Computed values

When Tl2Ag2SiS4 (No. 15) is calculated with r²SCAN+rVV10, the ΔHf is -0.5 eV/atom.